We ran DFT (PBEsol) on the orthorhombic FeB4(010) surface (slab thickness = 5.3 Å) (remark: doubtful) and found that its density of states within about 0.2 eV of the Fermi level is 0.478 states/eV per atom.